DFT results

With DFT (r2SCAN), we obtain for a Ga atom (bonded to 4 O; 3.54 Å from the defect) at interstitial H (charge -1; as H on metal; nearest metals Zn at 1.6 Å, Zn at 2.2 Å, Zn at 2.4 Å, Zn at 2.8 Å and Ga at 2.8 Å) in a-Ga-Zn-O (cation ratio Ga:Zn = 1:1) (remark: not checked against measurements; a learned potential made the glass; usually not the lowest form at this charge; includes a lasting rearrangement of the glass; without the cell's charged background, about 0.2 eV higher per unit of positive charge; with the core hole its sign may differ) an initial-state Ga 1s binding-energy shift (relative to its element's mean in the defect-free film) of 0.70 eV and an initial-state Ga 1s binding-energy shift (relative to the same atom without the defect) of 0.28 eV.
Calculations on a Ga atom (bonded to 4 O; 3.96 Å from the defect) at interstitial H (charge -1; as H on metal; nearest metals Ga at 1.6 Å, In at 2.0 Å, In at 3.3 Å, Ga at 3.4 Å and Ga at 3.5 Å) in a-In-Ga-O (cation ratio In:Ga = 1:5) with DFT (r2SCAN) (remark: not checked against measurements; a learned potential made the glass; usually not the lowest form at this charge; without the cell's charged background, about 0.2 eV higher per unit of positive charge; with the core hole its sign may differ) yield an initial-state Ga 1s binding-energy shift (relative to its element's mean in the defect-free film) of 0.09 eV and an initial-state Ga 1s binding-energy shift (relative to the same atom without the defect) of 0.03 eV.